quartz (SiO<sub>2</sub>) in P3<sub>2</sub>21, vanadium incorporated on the silicon sublattice, charge -1, spin 1, about C2 symmetry, nucleus: O with 2 Si at 1.60 to 1.63 Å, 4.1 Å from the atom with the most spin, mean of 2 alike by HSE06 -> smallest-magnitude principal value of the ¹⁷O hyperfine tensor -0.34 MHz, intermediate-magnitude principal value of the ¹⁷O hyperfine tensor -0.38 MHz, ¹⁷O A-tensor eigenvalue of largest magnitude -0.94 MHz, core-polarization contribution to the ¹⁷O isotropic hyperfine coupling constant 0.02 MHz
ferroelectric orthorhombic HfO<sub>2</sub>, oxygen–hydrogen complex (O<sub>i</sub>–H<sub>i</sub>), charge 0, spin 1/2, about C1 symmetry, nucleus: O with 1 H at 0.99 Å and 3 Hf at 2.14 to 2.40 Å, part of the defect, 2.29 Å from the atom with the most spin by HSE06 (remark: this charge is never the stable one; the electron may be partly the host's own) -> smallest-magnitude principal value of the ¹⁷O hyperfine tensor -7.14 MHz, intermediate-magnitude principal value of the ¹⁷O hyperfine tensor -7.47 MHz, ¹⁷O A-tensor eigenvalue of largest magnitude -16.1 MHz, core-polarization contribution to the ¹⁷O isotropic hyperfine coupling constant 2.05 MHz
alpha-Al2O3 in R-3c, vacancy of O next to a vacancy of O, charge +1, spin 1/2, about Ci symmetry, nucleus: O with 4 Al at 1.86 to 1.99 Å, 1.94 Å from the atom with the most spin, mean of 2 alike by HSE06 -> smallest-magnitude principal value of the ¹⁷O hyperfine tensor -9.06 MHz, intermediate-magnitude principal value of the ¹⁷O hyperfine tensor -9.07 MHz, ¹⁷O A-tensor eigenvalue of largest magnitude -18.6 MHz, core-polarization contribution to the ¹⁷O isotropic hyperfine coupling constant 2.34 MHz
zincite (ZnO), vacancy–aluminum complex (V<sub>Zn</sub>–Al<sub>Zn</sub>), charge 0, spin 1/2, about C1 symmetry, nucleus: O with 4 Zn at 1.96 to 1.99 Å, 3.0 Å from the atom with the most spin by HSE06 -> smallest-magnitude principal value of the ¹⁷O hyperfine tensor 1.33 MHz, intermediate-magnitude principal value of the ¹⁷O hyperfine tensor 1.38 MHz, ¹⁷O A-tensor eigenvalue of largest magnitude -16.0 MHz, core-polarization contribution to the ¹⁷O isotropic hyperfine coupling constant 4.80 MHz
anatase TiO<sub>2</sub>, iron incorporated on the titanium sublattice (Fe<sub>Ti</sub>), charge +1, spin 3/2, about D2d symmetry, nucleus: O with 1 Fe at 1.86 Å and 2 Ti at 2.01 to 2.02 Å, 1.86 Å from the atom with the most spin, mean of 4 alike by HSE06 (remark: a lower, rearranged state exists) -> smallest-magnitude principal value of the ¹⁷O hyperfine tensor 5.47 MHz, intermediate-magnitude principal value of the ¹⁷O hyperfine tensor -8.14 MHz, ¹⁷O A-tensor eigenvalue of largest magnitude -11.6 MHz, core-polarization contribution to the ¹⁷O isotropic hyperfine coupling constant 0.64 MHz